Calculated properties

formula & system & theory & remark & result \\
\hline
chlorine interstitial (Cl_i) in amorphous In-Zn oxide with In:Zn = 1:3 & at a site where it rests at charge -1 as a chloride ion, with Cl bonded to Zn at 2.42 Å, Zn at 2.48 Å, Zn at 2.49 Å, Zn at 2.65 Å, Fermi level at the conduction band minimum, against ½Cl2 & HSE06 (relaxed in HSE06) & a learned potential made the glass; not checked against measurements; one site in one model & formation energy (charge -1) -0.14 eV \\
O$_2$ molecule at an interstitial site in amorphous InGaZnO with an In:Ga:Zn ratio of 5:1:6 & at a site beside a void where it rests at charge 0 as a triplet O2 molecule, with O bonded to Zn at 2.41 Å, and O bonded to Zn at 2.44 Å, Zn at 2.47 Å, Fermi level at the conduction band minimum, against O2 gas & HSE06 hybrid DFT & a learned potential made the glass; not checked against measurements, and a related check on crystals missed; without dispersion; one site in one model & formation energy (charge 0) 1.39 eV; formation energy (charge -1) 0.74 eV; formation energy (charge -2) 0.66 eV \\
Sc(CH$_3$NCH$_2$)/Al$_3$Sc(111) with mixed Al/Sc termination & - & rev-vdW-DF2 & this method missed its lab check & formation energy (against Sc(s), CH4(g), NH3(g) and H2(g)) 1.06 eV \\
CH2CHCH2 adsorbed on Al/Ni-terminated NiAl(110) & - & RPBE//rev-vdW-DF2 & the same calculation in rev-vdW-DF2 missed its lab check & formation energy (against CH4(g) and H2(g)) 3.93 eV \\
CH$_2$C(C)CH adspecies on the Al termination of RuAl(100) & - & r2SCAN+rVV10//rev-vdW-DF2 & the same calculation in rev-vdW-DF2 missed its lab check & formation energy (against CH4(g) and H2(g)) 6.69 eV \\
self-trapped-hole peroxide state (q = +2) in low-density amorphous InGaZnO$_4$ (ρ = 5.53 g/cm³) & on atoms within a few Å of an O site at the top of the valence band, originally bonded to Ga at 1.95 Å, Zn at 1.97 Å, Zn at 2.04 Å, Zn at 2.08 Å, Fermi level at the conduction band minimum, against the perfect film & HISS & a learned potential made the glass; not checked against measurements, and a related check on crystals missed; one site in one model & formation energy (charge +2) 3.90 eV \\
H2O/2OH defect from one additional water molecule in amorphous In-Ga-Zn-O (cation composition 1:4:1) & at a site beside a void where it rests at charge 0 as two hydroxyls, with O bonded to Ga at 2.01 Å, In at 2.11 Å, and O bonded to Ga at 1.93 Å, In at 2.33 Å, Fermi level at the conduction band minimum, against water vapour & HISS & a learned potential made the glass; not checked against measurements, and a related check on crystals missed; without dispersion; one site in one model & formation energy (charge 0) -0.73 eV \\
SiHSiH adsorbed on the Mo(321) surface & - & r2SCAN+rVV10//rev-vdW-DF2 & the same calculation in rev-vdW-DF2 missed its lab check & formation energy (against SiH4(g) and H2(g)) -3.82 eV \\
fluorine interstitial (F_i) in amorphous In-Zn oxide with In:Zn = 5:1 & at a site where it rests at charge -1 as a fluoride ion, with F bonded to In at 2.29 Å, Zn at 2.30 Å, In at 2.35 Å, In at 2.65 Å, Fermi level at the conduction band minimum, against ½F2 & HSE06 hybrid DFT & a learned potential made the glass; not checked against measurements; one site in one model & formation energy (charge -1) -2.97 eV \\
c-SiSiSi/Ru(10$\bar{1}$5) & - & optB88-vdW//rev-vdW-DF2 & the same calculation in rev-vdW-DF2 missed its lab check; an adsorbate's atoms are at most weakly bonded to each other & formation energy (against SiH4(g) and H2(g)) -5.01 eV \\
SiHI adsorbed on Si-terminated IrSi(011) (axes b < a < c) & - & r2SCAN+rVV10//rev-vdW-DF2 & the same calculation in rev-vdW-DF2 missed its lab check & formation energy (against SiH4(g), HI(g) and H2(g)) -2.71 eV \\
F_O defect in a-In-Ga-Zn-O with a cation ratio of In:Ga:Zn = 5:1:3 & at an O site originally bonded to Zn at 2.10 Å, In at 2.10 Å, In at 2.12 Å, In at 2.33 Å, Fermi level at the conduction band minimum, against ½F2 and ½O2 & r2SCAN meta-GGA & a learned potential made the glass; not checked against measurements; one site in one model & formation energy (charge +1) -1.31 eV \\
CHNH$_2$ adsorbed on Ni-terminated δ-Ni$_2$Si(100) (axes b < a < c) & - & rev-vdW-DF2 & this method missed its lab check & formation energy (against CH4(g), NH3(g) and H2(g)) 1.07 eV \\
COH on the γ-TiAl(110) surface terminated by Al & - & optB88-vdW//rev-vdW-DF2 & the same calculation in rev-vdW-DF2 missed its lab check & formation energy (against CH4(g), H2O(g) and H2(g)) 1.45 eV \\
cyclo[CH2CH2CH2CH2CH] adsorbed on Co/Si-terminated CoSi(100) & - & RPBE//rev-vdW-DF2 & the same calculation in rev-vdW-DF2 missed its lab check & formation energy (against CH4(g) and H2(g)) 4.88 eV \\
N$_2$ interstitial in amorphous In-Zn oxide with a cation ratio of In:Zn = 2:1 & at a site beside a void where it rests at charge 0 as an N2 molecule, with N bonded to Zn at 2.35 Å, and N bonded to Zn at 2.23 Å, Fermi level at the conduction band minimum, against N2 gas & r2SCAN meta-GGA & a learned potential made the glass; not checked against measurements; without dispersion; one site in one model & formation energy (charge 0) 1.16 eV \\
H_i near the a-Al$_2$O$_3$/a-SiO$_2$ interface & 4.9 Å into the amorphous Al2O3 from interface 2, bonded to 1 O at charge +1, bonded to 2 Al at charge -1, Fermi level at the VBM of amorphous Al2O3, against H2 molecules & HISS & one site in one model; not checked against measurements & formation energy (charge +1) -3.85 eV \\
an interstitial O2 molecule in amorphous Ga-Zn oxide (Ga:Zn = 1:2) & at a site beside a void where it rests at charge 0 as a triplet O2 molecule, with O bonded to no metal, and O bonded to no metal, Fermi level at the conduction band minimum, against O2 gas & HISS & a learned potential made the glass; not checked against measurements, and a related check on crystals missed; without dispersion; one site in one model; includes a lasting rearrangement of the glass & formation energy (charge -2) -2.20 eV \\
iPr-amd adsorbed on Si-terminated NiSi2(111) & iPr-amd: N,N'-diisopropylacetamidinate & r2SCAN+rVV10//rev-vdW-DF2 & the same calculation in rev-vdW-DF2 missed its lab check & formation energy (against CH4(g), NH3(g) and H2(g)) 6.15 eV \\
COOH adsorbed on the Si-terminated (112) surface of tetragonal MoSi$_2$ & - & RPBE//rev-vdW-DF2 & the same calculation in rev-vdW-DF2 missed its lab check & formation energy (against H2O(g), CH4(g) and H2(g)) 2.26 eV \\
CCHCHC(C)CHC adsorbed on the Rh(111) surface & - & RPBE//rev-vdW-DF2 & the same calculation in rev-vdW-DF2 missed its lab check & formation energy (against CH4(g) and H2(g)) 9.73 eV \\
N_O defect in a-In-Ga-Zn-O with a cation ratio of In:Ga:Zn = 4:1:1 & at an O site originally bonded to In at 2.11 Å, In at 2.11 Å, In at 2.11 Å, Fermi level at the conduction band minimum, against ½N2 and ½O2 & HSE06 hybrid DFT & a learned potential made the glass; not checked against measurements, and a related check on crystals missed; a single hole may be bound too weakly; one site in one model; may include the glass's own relaxation & formation energy (charge 0) 4.74 eV \\
F_O defect in a-In-Ga-Zn-O with a cation ratio of In:Ga:Zn = 2:2:1 & at an O site originally bonded to In at 2.05 Å, In at 2.13 Å, In at 2.16 Å, Fermi level at the conduction band minimum, against ½F2 and ½O2 & HSE06 (relaxed in HSE06) & a learned potential made the glass; not checked against measurements; one site in one model & formation energy (charge +1) -0.82 eV; formation energy (charge -1) -0.34 eV \\
Mo$_2$N(001) slab (β phase, Mo/N termination) with Mo(NH$_2$)Cl$_4$ adsorbed & - & r2SCAN+rVV10//rev-vdW-DF2 & the same calculation in rev-vdW-DF2 missed its lab check; may include the slab's own magnetism & formation energy (against Mo(s), HCl(g), NH3(g) and H2(g)) -8.07 eV \\
interstitial O in amorphous In-Ga-Zn oxide (In:Ga:Zn = 2:1:1) & at a site where it rests at charge 0 as a peroxide ion, with O bonded to In at 2.25 Å, In at 2.38 Å, In at 2.43 Å, and O bonded to In at 2.27 Å, Ga at 2.34 Å, In at 2.47 Å, Fermi level at the conduction band minimum, against ½O2 & r2SCAN meta-GGA & a learned potential made the glass; not checked against measurements, and a related check on crystals missed; a single hole may be bound too weakly; one site in one model; includes a lasting rearrangement of the glass & formation energy (charge -1) 0.02 eV \\
Ta(NH)Br$_5$ adsorbed on (10$\bar{1}$1)-oriented ε-TaN terminated by nitrogen atoms & - & rev-vdW-DF2 & this method missed its lab check; some starts fell apart, so it may be short-lived & formation energy (against Ta(s), HBr(g), NH3(g) and H2(g)) -8.60 eV \\
interstitial O in amorphous In2O3 & at a site where it rests at charge 0 as a peroxide ion, with O bonded to In at 2.23 Å, In at 2.31 Å, In at 2.49 Å, and O bonded to In at 2.16 Å, In at 2.43 Å, Fermi level at the conduction band minimum, against ½O2 & DD-PBE0 & a learned potential made the glass; not checked against measurements, and a related check on crystals missed; a single hole may be bound too weakly; one site in one model & formation energy (charge -1) 0.74 eV \\
fluorine substituting for oxygen in amorphous indium gallium oxide with In:Ga = 2:1 & at an O site originally bonded to In at 2.16 Å, In at 2.17 Å, In at 2.25 Å, In at 2.30 Å, Fermi level at the conduction band minimum, against ½F2 and ½O2 & HSE06 hybrid DFT & a learned potential made the glass; not checked against measurements; one site in one model; may include the glass's own relaxation; includes a lasting rearrangement of the glass & formation energy (charge -1) 1.47 eV \\
oxygen interstitial (O_i) in amorphous In-Zn oxide with In:Zn = 1:2 & at a site where it rests at charge 0 as a peroxide ion, with O bonded to Zn at 1.94 Å, In at 2.29 Å, In at 2.55 Å, and O bonded to Zn at 1.99 Å, In at 2.18 Å, Fermi level at the conduction band minimum, against ½O2 & HSE06 hybrid DFT & a learned potential made the glass; not checked against measurements, and a related check on crystals missed; one site in one model & formation energy (charge 0) 0.97 eV; formation energy (charge -2) -1.31 eV \\
Al(dmap) adsorbed on Cu(111) & dmap: 1-dimethylamino-2-propoxide & rev-vdW-DF2 & this method missed its lab check & formation energy (against Al(s), CH4(g), H2O(g), NH3(g) and H2(g)) 2.12 eV \\
CH$_2$CHC/TiN(100) with mixed N/Ti termination & - & rev-vdW-DF2 & this method missed its lab check & formation energy (against CH4(g) and H2(g)) 4.43 eV \\
CH$_3$CCHCCH$_3$ adsorbed on the Al-terminated (001) face of θ-CuAl$_2$ after oxygen preadsorption to 10.9 atoms per nm² & 1.46 nm² cell & rev-vdW-DF2 & this method missed its lab check on clean surfaces; the surface itself rearranges; the layer has a lower arrangement that the search missed; may include a further rebuilding of the surface & formation energy (against CH4(g) and H2(g)) 4.97 eV; change in adsorption energy from the clean surface (positive if weaker) 0.72 eV \\